Compound	Symmetry	Case	Functional	Remark	Largest spin moment on one atom [μB]
HfSi₂C₃	P3m1, #156	Ta-for-Si substitution (site 3 of 4), 1 in 16	r2SCAN	doubtful: the result may have an error that comes from the set-up or the analysis	0.066